Simulation summary

[r²SCAN] MnFePtNi in P4mm: cell volume per atom = 13.2 Å³ per atom
[r²SCAN] Sn2AsPCl2, freestanding sheet (remark: doubtful): E_vac − E_VBM = 6.07 eV
[r²SCAN] ordered Mg0.5Zn0.5Se in P3m1, No. 156: hole eff. mass (directional harmonic avg.) = 0.410 m_e
[PBE] GeNBr, freestanding sheet: average distance from each atom to its closest neighbor = 2.183 Å, out-of-plane distance between the outermost atoms = 5.593 Å, unit-cell edge length a = 3.328 Å, lattice parameter b = 3.871 Å, average distance from the Ge site to its 4 nearest neighbors = 2.018 Å